Calculated properties

With DFT (r2SCAN), we obtain for AlSc<sub>2</sub>YN<sub>4</sub> (P2/m) a calculated smallest direct gap of 0.693 eV. With PW91, we obtain for V<sub>2</sub>NbTaO<sub>10</sub> (Pm) (+3.38% shear, axes [010] and [100]) a calculated smallest direct gap of 1.791 eV. As measured, TaLiO3 (R3c) has a smallest direct gap of 4.9 eV (298 K). Calculations on ilmenite-type TaLiO<sub>3</sub> with revPBE yield a calculated smallest direct gap of 4.458 eV. With DFT (PBEsol), we obtain for a sheet of WMoSe4 (+1.6% uniaxial strain along a shortest lattice vector) a calculated smallest direct gap of 1.513 eV.